Calculated properties

We ran r2SCAN on Au_Bi^× in Bi2AuPd3Sb6 in R-3 (supercell size: 48 atoms) and found that its mean outward relaxation of the nearest neighbours around the defect is -0.092 Å and its largest displacement of a host atom is 0.431 Å. We ran r2SCAN on Co_Ni^× (site 1 of 4) in Al6Ni4CoIr in I4mm (supercell size: 24 atoms) and found that its mean outward relaxation of the nearest neighbours around the defect is -0.012 Å and its largest displacement of a host atom is 0.044 Å. We ran PBEsol on V_Zn^× (next to 5 Ag, 2 La and 5 Zn) in Zn7Ag5La in C2 (supercell size: 26 atoms) and found that its mean outward relaxation of the nearest neighbours around the defect is -0.036 Å and its largest displacement of a host atom is 0.876 Å. When Al_Cr^× in Al2Cr2V3 in R-3m (supercell size: 28 atoms) is calculated with PBEsol, the mean outward relaxation of the nearest neighbours around the defect is 0.088 Å and the largest displacement of a host atom is 0.149 Å. We ran r2SCAN on Mg_Ir^× in IrMgO4 in P21/c (supercell size: 24 atoms) and found that its mean outward relaxation of the nearest neighbours around the defect is 0.095 Å and its largest displacement of a host atom is 0.173 Å. When a neutral Co vacancy in MnCoGe in P31m (27-atom cell) is calculated with PBEsol, the mean outward relaxation of the nearest neighbours around the defect is -0.039 Å and the largest displacement of a host atom is 0.518 Å. We ran r2SCAN on S_As^× (site 1 of 2) in Sc4As3S in Cmmm (supercell size: 32 atoms) and found that its mean outward relaxation of the nearest neighbours around the defect is -0.005 Å and its largest displacement of a host atom is 0.014 Å. When Al_Cu^× in theta-CuAl2 (supercell size: 24 atoms) is calculated with r2SCAN, the mean outward relaxation of the nearest neighbours around the defect is 0.063 Å and the largest displacement of a host atom is 0.091 Å. When V_Pt^× in Al2PdPtZr2 in P-6m2 (supercell size: 36 atoms) is calculated with r2SCAN, the mean outward relaxation of the nearest neighbours around the defect is -0.003 Å and the largest displacement of a host atom is 0.296 Å. We ran r2SCAN on V_Mo^× in Ir6FeMo in P4/mmm (supercell size: 32 atoms) (remark: not the ground state) and found that its mean outward relaxation of the nearest neighbours around the defect is -0.010 Å and its largest displacement of a host atom is 0.040 Å. When Te_Nb^× in NbZrTe4 in P-3m1 (supercell size: 24 atoms) is calculated with r2SCAN+D3(BJ), the mean outward relaxation of the nearest neighbours around the defect is 0.094 Å and the largest displacement of a host atom is 0.097 Å. When a neutral Rh-on-La antisite in MgLaRh4 in F-43m (24-atom cell) is calculated with r2SCAN, the mean outward relaxation of the nearest neighbours around the defect is -0.182 Å and the largest displacement of a host atom is 0.367 Å. We ran r2SCAN on V_Ni^× (8-fold site) in Al5Ni3Pt2 in P4/mmm (supercell size: 40 atoms) and found that its mean outward relaxation of the nearest neighbours around the defect is -0.062 Å and its largest displacement of a host atom is 0.111 Å. When V_Si^× (site 3 of 6) in SnSi6CGe6 in P1 (supercell size: 28 atoms) is calculated with r2SCAN (remark: doubtful: the result may have an error that comes from the set-up or the analysis), the mean outward relaxation of the nearest neighbours around the defect is 0.491 Å. We ran PBEsol on V_Pt^× in Pd2PtFe3 in Cmmm (supercell size: 36 atoms) and found that its mean outward relaxation of the nearest neighbours around the defect is -0.028 Å and its largest displacement of a host atom is 0.072 Å. We ran r2SCAN on a neutral Ir vacancy in NbIrCu4 in F-43m (24-atom cell) and found that its mean outward relaxation of the nearest neighbours around the defect is 0.005 Å and its largest displacement of a host atom is 0.077 Å.